Within MACE-MPA-0+D3(BJ) (machine-learned potential), Mg2Ge3O8 (space group C2/m) is found to have an energy of formation of -2.24 eV/atom.
CaMgNi<sub>2</sub>In<sub>4</sub> (space group Amm2) was studied in r²SCAN+rVV10 (remark: doubtful: it includes the strain energy of another functional's geometry), where its energy of formation equals -0.31 eV/atom.
Within LDA, a 2D form of VSn<sub>2</sub>S<sub>4</sub>Se<sub>2</sub> (space group C2/m) (1L) (remark: doubtful: it includes the strain energy of another functional's geometry) is found to have an energy of formation of -0.50 eV/atom.
Nb12Ga6B5C (space group P-31m) was studied in GGA-PBEsol, where its energy of formation equals -0.54 eV/atom.
Within GGA-PBEsol, Y<sub>6</sub>Bi<sub>2</sub>SbO<sub>6</sub> (space group Fmmm) (remark: doubtful: it relaxed to a cell whose proportions differ from the given one's by over 8%) is found to have an energy of formation of -2.81 eV/atom.
Within SevenNet-0 (machine-learned potential), Fe<sub>3</sub>Pd<sub>4</sub>Ni<sub>2</sub> (space group C2/m) is found to have an energy of formation of -0.05 eV/atom.
Within GGA-PBEsol, Rb<sub>2</sub>PdH<sub>4</sub> (space group P4<sub>2</sub>/mnm) is found to have an energy of formation of -0.31 eV/atom.
Pd<sub>6</sub>Cu<sub>6</sub>In<sub>2</sub>Sn (space group C2/m) was studied in PET-MAD-S 1.6 (machine-learned potential), where its energy of formation equals -0.25 eV/atom.
Cu6BiSbTe8 (space group Amm2) was studied in HSE (remark: doubtful: it includes the strain energy of another functional's geometry), where its energy of formation equals -0.14 eV/atom.
Ba2SrPbO5 (space group P-42m) was studied in MACE-MPA-0 (machine-learned potential), where its energy of formation equals -2.20 eV/atom.
Sc<sub>2</sub>Ge<sub>3</sub>S<sub>3</sub>Te<sub>3</sub> (space group R3m) was studied in SOGGA (remark: doubtful: it includes the strain energy of another functional's geometry), where its energy of formation equals -0.66 eV/atom.
Within GGA-PBEsol, Ti<sub>2</sub>RuNiBi<sub>2</sub> (space group I-42d) is found to have an energy of formation of -0.31 eV/atom.
Lu<sub>2</sub>CAt<sub>2</sub> (space group P-3m1) was studied in rVV10, where its energy of formation equals -0.89 eV/atom.
Within GGA-PBEsol, CaMgAu2 (space group R-3m) is found to have an energy of formation of -0.65 eV/atom.
PdPt<sub>3</sub>Cu<sub>2</sub>Al<sub>2</sub> (space group Fmm2) was studied in PET-OMAD-S (machine-learned potential), where its energy of formation equals -0.67 eV/atom.
Within GGA-PBEsol, Mn4FeAl5 (space group P4/mmm) is found to have an energy of formation of -0.25 eV/atom.
Within LDA, a 2D form of PtNb<sub>2</sub>S<sub>4</sub>Se<sub>2</sub> (space group C2/m) (1L) (remark: doubtful: it includes the strain energy of another functional's geometry) is found to have an energy of formation of -0.84 eV/atom.
Within r²SCAN+D3(BJ)-ATM, In<sub>3</sub>NSb<sub>2</sub> (space group I-4m2) is found to have an energy of formation of 0.11 eV/atom.
Ni6Zn2N (space group Fm-3m) was studied in GGA-PBEsol, where its energy of formation equals -0.23 eV/atom.
Sr<sub>2</sub>YS<sub>3</sub> (space group P-3m1) was studied in r²SCAN, where its energy of formation equals -2.40 eV/atom.
A 2D form of Mg<sub>2</sub>VI<sub>6</sub> (space group C2/m) (1L) was studied in rVV10, where its energy of formation equals -1.12 eV/atom.
Within r²SCAN+D4, Al<sub>2</sub>SiO<sub>5</sub> (space group Cmcm) (remark: doubtful: it includes the strain energy of another functional's geometry) is found to have an energy of formation of -3.15 eV/atom. When Al2SiO5 (sillimanite, Pnma) is measured, the formation enthalpy is -623.7 kcal/mol (291 K).
Within PET-OMat-S (machine-learned potential), Ni2Sn2Sb (space group P21/m) is found to have an energy of formation of -0.12 eV/atom.
Within LDA, Cu2Al2STe3 (space group C2) is found to have an energy of formation of -0.43 eV/atom.
V-phase Sc<sub>2</sub>AlSi<sub>2</sub> was studied in LDA, where its energy of formation equals -0.81 eV/atom.
In<sub>3</sub>Ga<sub>2</sub>P<sub>2</sub>Sb<sub>3</sub> (space group R3m) was studied in GGA-PBEsol, where its energy of formation equals -0.07 eV/atom.
CaGe3S4 (space group Pm) was studied in HSE (remark: doubtful: it includes the strain energy of another functional's geometry), where its energy of formation equals -0.69 eV/atom.
Within r²SCAN, Ta4NbW5 (space group Cmmm) is found to have an energy of formation of -0.08 eV/atom.
Mg<sub>3</sub>ZnSi<sub>4</sub>N<sub>8</sub> (space group C2) was studied in GGA-PBEsol (remark: doubtful: it relaxed to a cell whose proportions differ from the given one's by over 8%), where its energy of formation equals -1.20 eV/atom.
Within r²SCAN, Nb2WMoC4 (space group P3m1) is found to have an energy of formation of -0.23 eV/atom.
ScHfCuGa (space group F-43m) was studied in rMS-RPBEl (remark: doubtful: it includes the strain energy of another functional's geometry), where its energy of formation equals -0.36 eV/atom.
Within LDA, Ga<sub>5</sub>PSb<sub>4</sub> (space group Imm2) (remark: doubtful: it includes the strain energy of another functional's geometry) is found to have an energy of formation of -0.16 eV/atom.